Simulation summary

crystal; space group; theory; remark; magnetic moment [μB/atom]
orthorhombic CdBe₂Se₃; Cmc2₁, orthorhombic; HSE06 hybrid DFT; -; 0.0
trigonal KWO₃F; P321, trigonal; r2SCAN meta-GGA; -; 0.0
NaV4S8; Cm; r2SCAN meta-GGA; the magnetic order is undecided; 0.4
monoclinic Li₂ZnGaAlS₅; P2₁, monoclinic; r2SCAN+rVV10; -; 0.0
trigonal ThCu₂As₂; P3̄m1, trigonal; r2SCAN+rVV10; -; 0.0
Cs2LiTaS4; C2; r2SCAN meta-GGA; -; 0.0
monoclinic Gd₄GaTe₃; P2/c, monoclinic; r2SCAN meta-GGA; the magnetic order is undecided; 0.0
rhombohedral NiGe₆₄; R3̄m, rhombohedral; r2SCAN meta-GGA; -; 0.0
cubic Ru₂HfGe; Fm3̄m, cubic; r2SCAN meta-GGA; -; 0.0
rhombohedral Na₂ScInSe₄; R3̄m, rhombohedral; r2SCAN meta-GGA; -; 0.0
K2SbAs; P21/c; r2SCAN+rVV10; -; 0.0
orthorhombic NdNiGe; Pnma, orthorhombic; DFT (PBEsol); 4f moments left out; 0.0